First-principles data

The (001) surface of BiZrO4 (space group P-1) was studied in r2SCAN, where its surface energy equals 0.85 J/m².